{"compound": "P42/nmc tetragonal polymorph of ZrO2 with 3.12% of the anion sites substituted by N and 3.12% by Cl", "system": "Zr32O60N2Cl2 cell at its equilibrium lattice parameters", "method": "r²SCAN+rVV10", "remark": "this method missed its lab check; the tetragonal cell is distorted, and is tetragonal only on average; linear only in small fields; functionals disagree widely", "direction-averaged clamped-strain static permittivity": 98.0, "ε_min^S (static, smallest principal value)": 20.6, "intermediate principal component of the static permittivity tensor (clamped)": 52.1, "highest principal component of the static clamped-strain permittivity": 221.3}
{"compound": "quartz (silica)", "space_group": "No. 154", "system": "Zr(Si)–N(O), charge +2, spin 1/2, about C1 symmetry, nucleus: O with 1 Si at 1.63 Å and 1 Zr at 1.91 Å, 2.76 Å from the atom with the most spin", "method": "DD-PBE0 on HSE06 geometries", "a_iso(¹⁷O) [MHz]": -5.06, "axial component of the ¹⁷O hyperfine tensor, (A∥ − A_iso)/2 [MHz]": -2.75, "¹⁷O quadrupole coupling constant [MHz]": -3.02, "N↑ − N↓ in the atom's Voronoi cell [electrons]": 0.016}
{"compound": "reaction Pt(CH2CHCH2)2* → Pt(CH2CHCH2)* + CH2CHCH2* on Si-terminated PtSi(011) (axes b < a < c) precovered with 17.7 Pt per nm²", "system": "surface cell area 1.58 nm²", "method": "harmonic transition-state theory on optB88-vdW//rev-vdW-DF2", "remark": "the same calculation in rev-vdW-DF2 missed its lab check on clean surfaces' barriers; the surface itself rearranges; may be too fast, as any rise to the separated fragments isn't counted", "log₁₀ of the forward rate constant k_f (s⁻¹) at 200 °C": 11.1, "log₁₀ of the forward rate constant k_f (s⁻¹) at 300 °C": 11.4, "log₁₀ of the forward rate constant k_f (s⁻¹) at 400 °C": 11.6, "log10 of the reaction probability per gas-surface collision at 300 °C": 0.0}
{"compound": "theta-alumina", "system": "Al-vacancy-assisted migration of Al-site Fe, path: the lowest for long-range travel along one line, charge -3", "method": "HSE06", "remark": "a rival form or path lies close; the supercell may bias an open shell's anisotropy; not checked against measurements", "dE_m/dε for in-plane biaxial strain, (001) plane (ε > 0 in tension) [meV/%]": 3, "strain sensitivity of the diffusion (migration) barrier, ∂E_m/∂ε, uniaxial stress along [100], tension positive [meV/%]": 3}
{"compound": "ordered GeSe0.75S0.25", "space_group": "No. 2", "system": "point defect Mg(Ge), ordered alloy, 2i site with mixed 1 S / 2 Se coordination, mean neighbour distance 2.53 Å, growth regime giving the lowest formation energy, Mg and Ge chemical potentials of -2.93 and 0 eV referenced to the elemental phases", "method": "r²SCAN+rVV10 with HSE06 band edges", "remark": "not checked against measurements", "defect formation energy at the valence band maximum (q = 0) [eV]": 1.11, "midgap formation energy [eV]": 1.11}
{"compound": "the reaction CHCHCCH* → CHCCH* + CH* on Mo/Si-terminated tetragonal MoSi2(110)", "method": "harmonic transition-state theory on optB88-vdW//rev-vdW-DF2", "remark": "the same calculation in rev-vdW-DF2 missed its lab check on barriers", "log₁₀ of the forward rate constant k_f (s⁻¹) at 200 °C": -1.9, "log₁₀ of the forward rate constant k_f (s⁻¹) at 300 °C": 0.8, "log₁₀ of the forward rate constant k_f (s⁻¹) at 400 °C": 2.8, "log10 k_b (s⁻¹ per site, unit coverages) at 300 °C": -3.9}
{"compound": "lone niobium adatom on suspended monolayer 1H-MoSe2 with one oxygen dopant replacing an Se atom of the upper face", "system": "at the saddle point for penetration through the sheet", "method": "r²SCAN+rVV10", "remark": "the highest hop lies on one face, not in the crossing", "E_def of the sheet [eV]": 3.06}
{"compound": "magnesium- and vanadium-codoped wurtzite AlN, with 8.33% and 4.17% of cation sites occupied, respectively", "system": "zero pressure, one Al42Mg4V2N48 SQS", "method": "HSE06 on r²SCAN+rVV10 geometries", "remark": "this method missed its lab check", "computed band gap E_g (counting any defect levels) [eV]": 2.85}
{"compound": "O vacancy with added Cl near the interface of nitrided SiO2 on the polar faces of 4H-SiC", "system": "0.9 Å into the amorphous SiO2 from interface 1, the Si face, (0001), of 4H-SiC against nitrided SiO2", "method": "HSE06", "remark": "one site in one model; this method missed its lab check", "+1/0 CTL referenced to the 4H-SiC VBM [eV]": 2.70, "0/-1 CTL referenced to the 4H-SiC VBM [eV]": 3.12}
{"compound": "diamond cubic silicon", "system": "C(i)–Sb(Si), overall spin moment 1 μB when the defect charge is 0, 0 μB when it is -1", "method": "HISS", "remark": "the carrier moves to other atoms on the way, and a lower barrier may exist; such barriers missed their lab check, and real ones can be far lower", "ΔE_b for h⁺ capture (Marcus), initial charge state -1 [eV]": 1.41}
{"compound": "wurtzite AlN", "space_group": "P63mc", "system": "P on Al's site, charge +2, C3v symmetry", "method": "HSE06 at r²SCAN's lattice", "mean P–N distance (defect P to 4 N neighbours) [Å]": 1.689}
{"compound": "aqueous HF2⁻ attack on the Si-H bond of the H-rich nitride or polysilazane model cluster SiH(NH2)2-H", "system": "3 extra explicit H2O, [etchant] = 1 M, associative alternative to the lowest pathway found", "method": "LC-ωPBE-D3(BJ)/SMD//B3LYP-D4", "remark": "this method missed its lab check", "ΔG‡ at 25 °C (maximum rise in G from the reactants or any prior minimum) [kJ/mol]": 98.3}
{"compound": "zinc-blende GaSb", "space_group": "F-43m", "system": "interstitial Al, charge +1, no free-carrier scattering, 1e20 defects/cm³", "method": "r²SCAN + T-matrix and Boltzmann transport", "remark": "this method missed its lab check on dopants that give free carriers; the defect's scattering is probably a little low", "mean inverse phonon lifetime at 0.5 THz from defect-induced force-constant changes alone [ns⁻¹]": 0.059, "mean inverse phonon lifetime at 1 THz from defect-induced force-constant changes alone [ns⁻¹]": 1.7, "mean inverse phonon lifetime at 1.5 THz from defect-induced force-constant changes alone [ns⁻¹]": 49, "mean inverse phonon lifetime at 2 THz from defect-induced force-constant changes alone [ns⁻¹]": 53, "mean inverse phonon lifetime at 3 THz from defect-induced force-constant changes alone [ns⁻¹]": 47}
{"compound": "ordered Hf0.5Zr0.5O2", "space_group": "No. 7", "system": "Si(Hf)–Si(Hf), polar orthorhombic phase, Hf and Zr in alternate (001) planes, charge +1, spin 1/2, about C1 symmetry, nucleus: Zr with 7 O at 2.05 to 2.66 Å, 2.66 Å from the atom with the most spin", "method": "HSE06", "remark": "a lower, rearranged state exists", "quadrupole interaction constant eQV_zz/h for zirconium-91 [MHz]": -58.8, "EFG asymmetry parameter η": 0.24, "N↑ − N↓ in the atom's Voronoi cell [electrons]": -0.003, "integrated d spin density inside the atomic PAW sphere [electrons]": -0.001}
{"compound": "gaseous Nb(NH2)2", "system": "name: diamidoniobium", "method": "binary-encounter-Bethe (BEB) theory on G0W0 levels//ωB97X-D3(BJ)", "remark": "not checked against measurements", "σ_ion (total, electron impact, 50 eV) [Å²]": 12.6, "σ_ion (total, electron impact, 70 eV) [Å²]": 12.9, "σ_ion (total, electron impact, 100 eV) [Å²]": 12.3, "σ_ion (total, electron impact, 200 eV) [Å²]": 9.57, "σ_ion (total, electron impact, 500 eV) [Å²]": 5.56, "σ_ion (total, electron impact, 1000 eV) [Å²]": 3.36}
{"compound": "amorphous In-Ga-Zn-O (In:Ga:Zn = 3:1:1)", "system": "O atom (bonded to 2 In and 2 Zn; to 2 In and 1 Zn without the defect; 3.59 Å from the defect) at interstitial H (charge -1; as H on metal; nearest metals Ga at 1.8 Å, In at 1.9 Å, Zn at 3.0 Å, In at 3.4 Å and In at 3.4 Å)", "method": "r2SCAN", "remark": "not checked against measurements; a learned potential made the glass; usually not the lowest form at this charge; without the cell's charged background, about 0.2 eV higher per unit of positive charge; with the core hole its sign may differ", "initial-state O 1s binding energy relative to the average for oxygen in the defect-free film [eV]": -0.30, "initial-state O 1s core-level shift (CLS) from the same atom's binding energy in the pristine structure [eV]": -0.11}
{"compound": "rhombohedral LaAlO3", "space_group": "R-3c", "system": "Ti on La's site, with the pure elements as reservoirs", "method": "HSE06", "remark": "a hybrid suits this metal reservoir poorly; not checked against measurements", "midgap formation energy [eV]": 3.54, "equilibrium charge state for a mid-gap Fermi level [e]": 0.00, "defect formation energy at the valence band maximum (q = +1) [eV]": 1.06, "defect formation energy at the valence band maximum (q = 0) [eV]": 3.54, "defect formation energy at the valence band maximum (q = -1) [eV]": 7.52}
{"compound": "clean Rh(111)", "system": "band of the antisymmetric deformation of CH3 bonded to two Rh (the lower in wavenumber of 2 such; one mode per cell) at the reacting site after the step AlMe3 → AlMe2* + Me*, cell area 1.0 nm²", "method": "r²SCAN+rVV10", "remark": "not checked against measurements; the product may have lower forms", "infrared intensity I_⊥ (per cell, field perpendicular to the surface plane) [km/mol]": 0.0}
{"compound": "reactant complex of the gas-phase ligand exchange Ni(Me-amd)2 + BH3 → NiH(Me-amd) + BH2N(C(CH3)(NCH3))(CH3)", "system": "singlet; Me-amd: N,N'-dimethylacetamidinate", "method": "PW6B95-D3(BJ)//ωB97X-D3(BJ)", "remark": "not checked against measurements; spin-contaminated", "relative enthalpy ΔH at 298 K (isolated reactants taken as zero) [kJ/mol]": -136.5}
{"compound": "gas-phase ligand exchange between Zr(C2H5)F3 and Zn(C2H5)2 to form Zr(C2H5)2F2 and Zn(C2H5)F", "method": "PW6B95-D3(BJ)//ωB97X-D3(BJ)", "remark": "not checked against measurements", "298 K reaction enthalpy [kJ/mol]": 109.7}
{"compound": "4H-SiC", "space_group": "P63mc", "system": "Mg on Si's site next to Mg on Si's site, 4H polytype, charge +1, spin 5/2, on the hexagonal site of Si and the quasi-cubic site of Si, about Cs symmetry", "method": "r²SCAN on HSE06 geometries", "remark": "such values missed their lab check; not corrected for spin contamination; values under 150 MHz may be the supercell's", "axial ZFS D_SS from the spin-spin interaction alone [MHz]": -226, "magnitude of the spin-spin contribution to the fine-structure parameter E [MHz]": 53}
{"compound": "BH3/Ru(10-15) with 1.8 acac nm⁻² preadsorbed", "system": "1.69 nm² cell, acac: acetylacetonate", "method": "rev-vdW-DF2", "closest B(ads)–Ru(surf) contact [Å]": 2.18, "closest H(ads)–Ru(surf) contact [Å]": 1.91, "maximum B-H bond length within the adsorbate [Å]": 1.30}
{"compound": "amorphous In-Ga-Zn-O (In:Ga:Zn = 3:2:1)", "system": "H atom (of a hydroxyl; nearest O at 0.969 and 2.55 Å; its O has Ga at 2.04 Å (which has 5 O), In at 2.23 Å (6 O), In at 2.32 Å (6 O)) at interstitial H (charge -1; as a hydroxyl; nearest metals Ga at 2.5 Å, In at 2.7 Å, In at 2.9 Å, In at 2.9 Å and In at 3.0 Å)", "method": "HSE06 on r²SCAN geometries", "remark": "such values missed their lab check, which had only other elements; a learned potential made the glass; it may ionize in a larger cell; metals trap two of the electrons, and in HSE06 such forms are almost never as stable as charge +1; includes a lasting rearrangement of the glass", "²H quadrupolar coupling constant (C_Q) [MHz]": 0.294, "EFG asymmetry parameter η": 0.05}
{"compound": "orthorhombic lead zirconate", "system": "point defect Ge(Zr)", "method": "r²SCAN with HSE06 band edges", "remark": "the carriers may be the host's own; a charge may not be stable; the host's gap is unsure; the carriers probably lie mostly on the host's atoms", "transition level ε(0/4+) measured from the VBM [eV]": 0.45, "transition level ε(0/4+) measured down from the CBM [eV]": 3.41}
{"compound": "slab model of the tetragonal HfO2 (110) surface (P42/nmc, free-standing, 8 cation layers)", "system": "indexing cell: 3.6 × 3.6 × 5.2 Å, adsorbates: none", "method": "r²SCAN+rVV10", "remark": "not checked against measurements; it may have no barrier to the lower form; only metastable", "magnitude of the vacuum-level offset between the two faces [eV]": 0.07}
{"compound": "InGaZnO4 quenched into the amorphous state at 3 K ps⁻¹", "system": "O atom (bonded to 1 In and 2 Ga; 2.68 Å from the defect) at interstitial H (charge +1; as a hydroxyl; nearest metals Ga at 2.2 Å, Zn at 2.4 Å, Zn at 2.4 Å, Zn at 2.5 Å and In at 2.7 Å)", "method": "r2SCAN", "remark": "not checked against measurements; a learned potential made the glass; without the cell's charged background, about 0.2 eV higher per unit of positive charge; with the core hole its sign may differ", "initial-state O 1s binding energy relative to the average for oxygen in the defect-free film [eV]": 0.57, "initial-state O 1s core-level shift (CLS) from the same atom's binding energy in the pristine structure [eV]": 0.11}
{"compound": "6-atom aluminum cluster supported on β-Si3N4(10-10) bearing 4.5 NH2 and 4.5 NH per square nanometre", "system": "lowest-energy structure found, unreacted with the surface", "method": "rev-vdW-DF2", "remark": "the same calculation in r2SCAN+rVV10 missed its lab check; may include a change of the surface itself; a cluster changed between flat and heaped in this method; the flat form isn't level", "average adatom–adatom binding energy per atom of the cluster, isolated-adatom reference (positive = attractive) [eV]": 1.11, "energy to remove one atom from the cluster as an isolated adatom [eV]": 1.58}
{"compound": "amorphous In-Ga mixed oxide with a molar In-to-Ga ratio of 1:5", "system": "Ga atom (bonded to 4 O; 3.60 Å from the defect) at an O vacancy holding one H (charge -1; as H on metal; the missing O was bonded to 1 In and 2 Ga; nearest metals Ga at 1.8 Å, In at 2.1 Å, Ga at 2.1 Å, Ga at 3.4 Å and Ga at 3.6 Å)", "method": "LAK on r²SCAN geometries", "remark": "such values missed their lab check; a learned potential made the glass; metals trap two of the electrons, and in HSE06 such forms are almost never as stable as charge +1", "⁷¹Ga quadrupolar coupling constant C_Q [MHz]": 23.1}
{"compound": "SiH2Cl* → SiHCl* + H* on the Si/Ti-terminated C54-TiSi2(131) surface (lattice parameters a < b < c)", "method": "optB88-vdW//rev-vdW-DF2", "remark": "not checked against measurements", "Δ_rE for separately adsorbed species [eV]": -0.25}
{"compound": "rock-salt magnesium oxide", "system": "N(O)–Li(Mg), charge -1, spin 1/2, about C4v symmetry, nucleus: Mg with 5 O at 2.08 to 2.15 Å and 1 N at 2.10 Å, 2.1 Å from the atom with the most spin, mean of 4 alike", "method": "HSE06", "remark": "the isotropic part lacks core polarization", "smallest-magnitude principal value of the ²⁵Mg hyperfine tensor [MHz]": 3.31, "magnesium-25 hyperfine interaction along the principal axis of second-strongest coupling [MHz]": 3.84, "²⁵Mg HFC principal component A_ii (largest in magnitude) [MHz]": 3.95}
{"compound": "Ir", "space_group": "Fm-3m", "system": "randomly placed Mg atoms on Ir sites, 12.0 per 100 lattice sites, atoms at rest, averaged over directions", "method": "PBEsol + Kubo-Greenwood", "remark": "spin-orbit coupling, which is left out, would probably raise it", "residual resistivity ρ_0 [μΩ cm]": 53.5, "ratio of residual resistivity ρ_0 to defect content [μΩ cm per % of sites]": 4.5}
{"compound": "pristine monoclinic WO3(001)", "system": "etch step CHF3(g) → CHF2 (on 1 O) + F (on 1 W) (CHF3 breaking its C-F bond), 1.08 nm² surface cell", "method": "HSE06-D3(BJ)//r²SCAN+rVV10", "remark": "not checked against measurements; a lower path may exist", "activation energy E_a, referenced to the adsorbed state [eV]": 2.06, "energy of the TS referenced to the separated reactants [eV]": 1.68, "transition-state energy relative to the final state, E_TS − E_FS [eV]": 1.74, "overall barrier (largest rise from any state to a later one) [eV]": 2.06}